Ba₂GaTaO₆ in Fm3̄m, no. 225
functional: r2SCAN+rVV10
remark: doubtful
mh* (harmonic average over directions): 1.295 m_e